GGA-PBEsol run on orthorhombic Cu2S4SnTl2 (Ibam), under biaxial strain of +2.4% in the (100) plane finished: longest distance from S to its first shell of neighbours = 2.465 Å, strain normal to the (100) plane = -2.675 %